First-principles data

r2SCAN with HSE06 band edges run on tetragonal GeSi₃ (P4̄m2, tetragonal), substitutional phosphorus impurity at the silicon site, ordered alloy, Wyckoff position 1c coordinated by 4 Si atoms at 2.36 Å on average (remark: a further charge may be stable; this method missed its lab check) finished: highest thermodynamically stable charge state = 1 e, lowest stable net charge = 0.00 e
HSE06 run on rhombohedral BaTiO₃, interstitial copper atom (remark: a further charge may be stable; a lower state may be missing; this method missed its lab check) finished: highest thermodynamically stable charge state = 3 e, lowest stable net charge = 0.00 e
DD-RSH-CAM run on rutile TiO₂, interstitial potassium atom (remark: a lower state may be missing; a further charge may be stable; this method missed its lab check) finished: highest thermodynamically stable charge state = 1 e, lowest stable net charge = 0.00 e
HSE06 run on B4 ZnO, interstitial nickel atom (remark: a lower state may be missing; a further charge may be stable; this method missed its lab check) finished: highest thermodynamically stable charge state = 2 e, lowest stable net charge = 0.00 e
r2SCAN+rVV10 with HSE06 band edges run on monoclinic As₂Se₃ (C2/m, monoclinic), interstitial sodium atom (remark: a lower state may be missing; this method missed its lab check) finished: highest thermodynamically stable charge state = 1 e, lowest stable net charge = 0.00 e
r2SCAN with HSE06 band edges run on bixbyite In₂O₃, interstitial phosphorus atom (remark: a lower state may be missing; a further charge may be stable) finished: highest thermodynamically stable charge state = 5 e, lowest stable net charge = 0.00 e
HSE06 run on adjacent top–bottom S vacancy pair in free-standing monolayer 1T-SnS₂ finished: q_max (stable charge states) = 2 e, lower end of the range of stable charges = 0.00 e
dielectric-dependent range-separated hybrid r2SCAN run on Bi_S in free-standing monolayer 2H-MoS₂ finished: q_max (stable charge states) = 1 e, lower end of the range of stable charges = -1 e
DD-RSH-CAM run on α-Al₂O₃ (R3̄c, rhombohedral), substitutional niobium impurity at the aluminum site finished: highest thermodynamically stable charge state = 2 e, lowest stable net charge = -1 e
r2SCAN+rVV10 with HSE06 band edges run on cubic InP (F4̄3m, cubic), substitutional germanium impurity at the phosphorus site (remark: a further charge may be stable; this method missed its lab check) finished: highest thermodynamically stable charge state = 0.00 e, lowest stable net charge = -1 e
HSE06 run on cubic BAs, interstitial chlorine atom (remark: a lower state may be missing; this method missed its lab check) finished: highest thermodynamically stable charge state = 1 e, lowest stable net charge = -1 e
HSE06 run on zinc-blende GaAs (F-43m), Cu on Ga's site (remark: a further charge may be stable; this method missed its lab check) finished: highest thermodynamically stable charge state = 0.00 e, lowest stable net charge = -2 e
DD-RSH-CAM run on diamond cubic Si (Fd-3m), Au on Si's site finished: highest thermodynamically stable charge state = 1 e, lowest stable net charge = -1 e
r2SCAN with HSE06 band edges run on rhombohedral LaAlO3 (R-3c), As on Al's site (remark: a further charge may be stable) finished: highest thermodynamically stable charge state = 2 e, lowest stable net charge = 0.00 e
HSE06 run on α-quartz SiO₂ (P3₂21, trigonal), substitutional niobium impurity at the silicon site (remark: a further charge may be stable; this method missed its lab check) finished: highest thermodynamically stable charge state = 1 e
HSE06 run on w-AlN, substitutional beryllium impurity at the aluminum site (remark: a further charge may be stable; not checked against measurements) finished: highest thermodynamically stable charge state = 0.00 e, lowest stable net charge = -1 e
r2SCAN with HSE06 band edges run on HfZrO4 (P-1), As on Zr's site, an ordered alloy (remark: this method missed its lab check) finished: highest thermodynamically stable charge state = 1 e, lowest stable net charge = -1 e
HSE06 run on copper on the boron site in freestanding monolayer h-BN finished: q_max (stable charge states) = 0.00 e, lower end of the range of stable charges = -1 e
HSE06 run on alpha-GeSe, substitutional lanthanum impurity at the germanium site (remark: a further charge may be stable; this method missed its lab check) finished: highest thermodynamically stable charge state = 1 e, lowest stable net charge = 0.00 e
DD-RSH-CAM run on cubic SrTiO3 (Pm-3m), As on Sr's site (remark: a further charge may be stable) finished: highest thermodynamically stable charge state = 1 e, lowest stable net charge = 0.00 e
HSE06 run on tungstenite (WS₂) (P6₃/mmc, hexagonal), interstitial nitrogen atom (remark: a lower state may be missing; this method missed its lab check) finished: highest thermodynamically stable charge state = 0.00 e, lowest stable net charge = -1 e
DD-RSH-CAM run on α-Bi₂Te₃, interstitial chromium atom (remark: a lower state may be missing; a further charge may be stable; this method missed its lab check) finished: highest thermodynamically stable charge state = 2 e, lowest stable net charge = 0.00 e
HSE06 run on ZB InAs, substitutional rhenium impurity at the indium site (remark: a charge may not be stable; this method missed its lab check) finished: highest thermodynamically stable charge state = 2 e
r2SCAN with HSE06 band edges run on α-AlF₃, substitutional yttrium impurity at the aluminum site finished: highest thermodynamically stable charge state = 1 e, lowest stable net charge = 0.00 e
HSE06 run on 4H-SiC, substitutional fluorine impurity at the carbon site, 2b site, CN = 4 (Si), d_avg = 1.88 Å (remark: a further charge may be stable) finished: highest thermodynamically stable charge state = 3 e, lowest stable net charge = -1 e
HSE06 run on zinc-blende InSb, interstitial aluminum atom (remark: a lower state may be missing; this method missed its lab check) finished: highest thermodynamically stable charge state = 1 e, lowest stable net charge = 0.00 e
DD-RSH-CAM run on t-ZrO₂, interstitial silicon atom (remark: a further charge may be stable; a lower state may be missing; this method missed its lab check) finished: highest thermodynamically stable charge state = 4 e
DD-RSH-CAM run on cubic In₃AlAs₄ (P4̄3m, cubic), substitutional ruthenium impurity at the indium site, alloy with an ordered atomic arrangement (remark: a lower state may be missing; a further charge may be stable) finished: highest thermodynamically stable charge state = 1 e, lowest stable net charge = -1 e
r2SCAN+rVV10 with HSE06 band edges run on rhombohedral Sb2Te3 (R-3m), N on Te's site, on the 6c site with 3 Sb neighbours at a mean 3.00 Å (remark: this method missed its lab check) finished: highest thermodynamically stable charge state = 0.00 e, lowest stable net charge = -1 e
HSE06 run on monoclinic Al₇BN₈ (Cm, monoclinic), substitutional tantalum impurity at the boron site, alloy with an ordered atomic arrangement finished: highest thermodynamically stable charge state = 2 e
r2SCAN with HSE06 band edges run on InAl7N8 (Cm), Er on Al's site, an ordered alloy, on the 2a site with 4 N neighbours at a mean 1.91 Å (remark: a further charge may be stable) finished: highest thermodynamically stable charge state = 1 e, lowest stable net charge = 0.00 e
r2SCAN with HSE06 band edges run on CuAu-ordered GaAlAs2 (P-4m2), H on As's site, an ordered alloy (remark: a further charge may be stable) finished: highest thermodynamically stable charge state = 2 e, lowest stable net charge = -2 e